## Sc3Al2N5 (R-3m), -1.5% uniaxial strain along [0001], other dimensions held
PET-MAD-S 1.6 (machine-learned potential) results
total energy per atom referenced to zero strain: 3.664 meV per atom
σ_uniaxial (tensile > 0): -7.905 GPa